Calculated properties

compound & symmetry & functional & modulus of elasticity in shear [GPa] & Young's modulus E [GPa] \\
\hline
ZrNb2N2 & P63/mmc, #194 & r²SCAN & 111.4 & 292 \\
Zr3Fe3BeSi2 & P-62m & r²SCAN & 83 & 208 \\
double perovskite La2FeCrO6 & P21/c, #14 & r2SCAN+U & 91 & 234 \\
NaIn4Bi3 & P-3m1, #164 & r2SCAN+rVV10 & 11 & 28 \\
WMo6Re2C9 & P321, #150 & r²SCAN & 287.3 & 692 \\
W2O3 & R-3c, #167 & r²SCAN & 192.7 & 481 \\
Ag(HF)(NO3) & P212121, #19 & r²SCAN & 9 & 24 \\
Sr3AsP & R3c, #161 & r²SCAN & 16 & 41 \\
Ag2MgGeS4 & Pc, #7 & r²SCAN & 16 & 45 \\
Li8NbSe6 & R-3, #148 & r²SCAN & 24 & 60 \\
SbAs & P2/m, #10 & r2SCAN+rVV10 & 20 & 51 \\
Y2CuFeO5 & Pmn21 & r2SCAN+U & 44 & 120 \\
Mo2O3 & P6322, #182 & r2SCAN+U & 80 & 209 \\
KSiON & Ima2, #46 & r²SCAN & 63 & 158 \\
VPdSi & Pnma & GGA-PBEsol & 64 & 172 \\
MnFeC & P63mc & GGA-PBEsol & 200 & 503 \\
CsSrFe3O6 & P21, #4 & r2SCAN+U & 24 & 63 \\
BiCu2O2(PO4) & Pnma, #62 & r2SCAN+U & 48 & 127 \\
Mn4GaGe & P2/m, #10 & r²SCAN & 48 & 121 \\
orthorhombic Mn2B & Fddd, #70 & r²SCAN & 181 & 427 \\
3R-ZrCl2 & - & r²SCAN & 18 & 45 \\
SrFe5Ni4Si4 & I4/mcm & r²SCAN & 70 & 181 \\
LiMgSc3V2N6 & R3m, #160 & r²SCAN & 141 & 341 \\
NaCl-type LaAs & - & r2SCAN+rVV10 & 45 & 112 \\
Mn3GaSiTe6 & P31c, #159 & r²SCAN & 18 & 47 \\
Mn2ZnAs2 & P42/nmc, #137 & r²SCAN & 32 & 83 \\
Ba3Ir2O9 & R-3c & r²SCAN & 32 & 85 \\
Fe6Al9Ge & P4mm, #99 & r²SCAN & 104 & 242 \\
Be4CN4 & P-43m, #215 & r²SCAN & 227 & 528 \\
NbMnP & Pnma, #62 & r²SCAN & 119 & 293 \\
Sc4C3 & I4/mmm & r²SCAN & 86 & 211 \\
SrSn6 & R-3m, #166 & r2SCAN+rVV10 & 26 & 65 \\